formula; case; functional; remark; transition-state energy relative to the adsorbed state [eV]; E_TS − E(separated reactants) [eV]
O-Ru(cymene)(chd·H)*-decorated amorphous HfO2 (6.7 OH per nm²), made by O-H* + Ru(cymene)(chd) → O-Ru(cymene)(chd·H)*; reaction Ru(cymene)(chd·H)* + H2 → RuH(cymene)* + chd·H2, 1.19 nm² cell; rev-vdW-DF2//r2SCAN+rVV10; "not checked against measurements; a lower path may exist; an unconfirmed saddle; one patch of a glass that a learned potential made"; 1.23; 1.12
clean TiN (100) facet; "reaction Hf(OtBu)4 → C16H35HfO4* + H* (by C-H scission, with the H going to the surface's N; Hf(OtBu)4 = tetrakis(tert-butoxo)hafnium), 1.78 nm² cell"; rev-vdW-DF2//r2SCAN+rVV10; r2SCAN+rVV10 missed its lab check on barriers; 1.33; -1.60